Simulation summary

| Formula | Space group | Case | Functional | Remark | Result |
|---|---|---|---|---|---|
| NiPt | R-3m, rhombohedral | (11-20) surface, 6.7 Å thick film | DFT-PBEsol | - | mean nearest-neighbour distance 2.506 Å; z_max − z_min of the slab's atomic positions 5.224 Å; shortest nearest-neighbor distance 2.433 Å |
| ordered Mg0.5Zn0.5O | R-3m, rhombohedral | (11-20) surface, 4.6 Å thick film | DFT-PBE | - | mean nearest-neighbour distance 2.034 Å; z_max − z_min of the slab's atomic positions 2.954 Å; shortest nearest-neighbor distance 2.007 Å |
| Nb2WVO8 | Cmm2, orthorhombic | (010) surface, 10.2 Å thick film | DFT-PBEsol | not the ground state | mean nearest-neighbour distance 1.932 Å; z_max − z_min of the slab's atomic positions 9.548 Å; shortest nearest-neighbor distance 1.822 Å |
| Ge3H | - | two-dimensional structure, Cl-terminated in place of the outermost H | DFT-PBE | - | mean nearest-neighbour distance 2.333 Å; thickness between the outermost atoms 11.80 Å; nearest-neighbour distance from a substitution site to the rest of the slab 2.181 Å |
| CdPbSTe | R3m | (11-20) surface, 4.2 Å film | DFT-r2SCAN | - | mean nearest-neighbour distance 2.627 Å; z_max − z_min of the slab's atomic positions 2.789 Å; shortest nearest-neighbor distance 2.516 Å |
| ZrNiGe2 | Pmn21 | (100) surface, 3.9 Å film | DFT-PBE | - | mean nearest-neighbour distance 2.513 Å; z_max − z_min of the slab's atomic positions 2.938 Å; shortest nearest-neighbor distance 2.451 Å |
| niobium disulphide | I4_1/amd, tetragonal | (001) surface, 4.8 Å thick film | DFT-PBEsol | - | mean nearest-neighbour distance 2.361 Å; z_max − z_min of the slab's atomic positions 2.959 Å; shortest nearest-neighbor distance 2.313 Å |
| TiIrSi2 | Pmc2_1, orthorhombic | (010) surface, 14.0 Å thick film | DFT-PBE | - | mean nearest-neighbour distance 2.415 Å; z_max − z_min of the slab's atomic positions 13.53 Å; shortest nearest-neighbor distance 2.326 Å |
| TaAl | P-6m2 | (11-20) surface, 5.9 Å film | DFT-PBE | - | mean nearest-neighbour distance 2.753 Å; z_max − z_min of the slab's atomic positions 4.137 Å; shortest nearest-neighbor distance 2.722 Å |
| molybdenum diphosphide | Cmc2_1, orthorhombic | (010) surface, 11.1 Å thick film | DFT-r2SCAN | - | mean nearest-neighbour distance 2.265 Å; z_max − z_min of the slab's atomic positions 10.07 Å; shortest nearest-neighbor distance 2.141 Å |
| SrCaN | P2/m, monoclinic | (110) surface, 9.5 Å thick film | DFT-r2SCAN | - | mean nearest-neighbour distance 2.412 Å; z_max − z_min of the slab's atomic positions 8.002 Å; shortest nearest-neighbor distance 2.319 Å |
| half-Heusler ScPdSb | F-43m | (110) surface, 4.4 Å film | DFT-PBEsol | - | mean nearest-neighbour distance 2.570 Å; z_max − z_min of the slab's atomic positions 2.462 Å; shortest nearest-neighbor distance 2.487 Å |
| Re2RuPtSi2 | Pmn2_1, orthorhombic | (100) surface, 7.9 Å thick film | DFT-PBEsol | - | mean nearest-neighbour distance 2.428 Å; z_max − z_min of the slab's atomic positions 6.358 Å; shortest nearest-neighbor distance 2.352 Å |
| PdTa2S2Se4 | C2/m | sheet, 1 layer | PBE+D3(BJ) | - | mean nearest-neighbour distance 2.465 Å; thickness between the outermost atoms 4.039 Å; lattice parameter along the a axis 3.314 Å; unit cell dimension b 18.59 Å |
| ilmenite-type magnesium metastannate | R-3, rhombohedral | (11-20) surface, 7.9 Å thick film | DFT (LDA) | - | mean nearest-neighbour distance 1.990 Å; z_max − z_min of the slab's atomic positions 7.254 Å; shortest nearest-neighbor distance 1.900 Å |
| CdAl4 | R-3m, rhombohedral | (10-11) surface, 5.0 Å thick film | DFT-PBEsol | - | mean nearest-neighbour distance 2.633 Å; z_max − z_min of the slab's atomic positions 3.246 Å; shortest nearest-neighbor distance 2.594 Å |
| ordered Hf0.5Zr0.5O2 | P2_1/c, monoclinic | (001) surface, 5.4 Å thick film | DFT-PBEsol | - | mean nearest-neighbour distance 1.962 Å; z_max − z_min of the slab's atomic positions 4.246 Å; shortest nearest-neighbor distance 1.943 Å |
| antifluorite Be2B | Fm-3m | (110) surface, 9.7 Å film | DFT-PBE | - | mean nearest-neighbour distance 1.942 Å; z_max − z_min of the slab's atomic positions 7.897 Å; shortest nearest-neighbor distance 1.911 Å |
| Zr2Ti2NbN5 | C2/m, monoclinic | (100) surface, 4.5 Å thick film | DFT-PBE | - | mean nearest-neighbour distance 2.025 Å; z_max − z_min of the slab's atomic positions 3.368 Å; shortest nearest-neighbor distance 1.973 Å |
| pyrite-type iridium dioxide | - | (001) surface, 9.7 Å thick film | DFT-PBEsol | - | mean nearest-neighbour distance 1.946 Å; z_max − z_min of the slab's atomic positions 8.766 Å; shortest nearest-neighbor distance 1.870 Å |
| La2PtAlSi2 | Imm2, orthorhombic | (100) surface, 6.4 Å thick film | DFT-PBE | - | mean nearest-neighbour distance 2.699 Å; z_max − z_min of the slab's atomic positions 4.620 Å; shortest nearest-neighbor distance 2.434 Å |
| GST-225 | Cm, monoclinic | (010) surface, 9.0 Å thick film | DFT-r2SCAN | doubtful: the cell's symmetry or starting geometry may have kept it from a lower structure | mean nearest-neighbour distance 2.780 Å; z_max − z_min of the slab's atomic positions 6.511 Å; shortest nearest-neighbor distance 2.665 Å |
| ordered W0.5Mo0.5S2 | C2/m, monoclinic | two-dimensional structure, 1-layer slab | PBE+D3(BJ) | - | mean nearest-neighbour distance 2.405 Å; thickness between the outermost atoms 3.145 Å; lattice parameter along the a axis 3.156 Å; unit cell dimension b 5.467 Å |
| ZnPS3 | C2/m, monoclinic | two-dimensional structure, 2-layer slab | PBE+D3(BJ) | - | mean nearest-neighbour distance 2.143 Å; thickness between the outermost atoms 9.627 Å; mean interlayer distance 6.401 Å |
| α-tungstic oxide | P4/ncc, tetragonal | (100) surface, 13.2 Å thick film | DFT-PBEsol | - | mean nearest-neighbour distance 1.807 Å; z_max − z_min of the slab's atomic positions 13.27 Å; shortest nearest-neighbor distance 1.715 Å |
| orthorhombic chromium monoboride | - | (001) surface, 4.4 Å thick film | DFT-PBE | doubtful | mean nearest-neighbour distance 1.926 Å; z_max − z_min of the slab's atomic positions 2.888 Å; shortest nearest-neighbor distance 1.741 Å |
| ScInN2 | C2/m | (010) surface, 6.5 Å film | DFT-PBE | - | mean nearest-neighbour distance 2.136 Å; z_max − z_min of the slab's atomic positions 5.030 Å; shortest nearest-neighbor distance 2.039 Å |
| CoCuSi4 | R-3m, rhombohedral | (11-20) surface, 3.9 Å thick film | DFT-PBEsol | - | mean nearest-neighbour distance 2.314 Å; z_max − z_min of the slab's atomic positions 2.310 Å; shortest nearest-neighbor distance 2.290 Å |
| In5P3As2 | I-4m2 | (100) surface, 8.4 Å film | DFT-PBEsol | - | mean nearest-neighbour distance 2.546 Å; z_max − z_min of the slab's atomic positions 6.944 Å; shortest nearest-neighbor distance 2.514 Å |
| Ti5NbN6 | C2/m, monoclinic | (100) surface, 19.1 Å thick film | DFT-PBEsol | - | mean nearest-neighbour distance 2.079 Å; z_max − z_min of the slab's atomic positions 17.19 Å; shortest nearest-neighbor distance 1.999 Å |
| AuPt | P4/mmm, tetragonal | (110) surface, 5.9 Å thick film | DFT-PBEsol | - | mean nearest-neighbour distance 2.776 Å; z_max − z_min of the slab's atomic positions 4.125 Å; shortest nearest-neighbor distance 2.724 Å |
| alpha-quartz silicon dioxide | P3_221, trigonal | (0001) surface, 5.5 Å thick film | DFT-PBEsol | - | mean nearest-neighbour distance 1.576 Å; z_max − z_min of the slab's atomic positions 4.483 Å; shortest nearest-neighbor distance 1.521 Å |